DFT results

At the HSE06 (relaxed in HSE06) level, the N-for-O substitution in amorphous Ga-Zn oxide with 1 Ga to every 2 Zn (remark: a learned potential made the glass; not checked against measurements, and a related check on crystals missed) shows a σ(U) over sites of 0.53 eV.